Simulation summary

VOF3 [P-42_1m] by DD-r2SCANH → bandgap difference (lowest direct − fundamental, DD-r2SCANH) 0.00 eV
Ba2Zn2BrF7 [P2_1/m] by DD-r2SCANH with spin-orbit coupling → bandgap difference (lowest direct − fundamental, DD-r2SCANH) 0.04 eV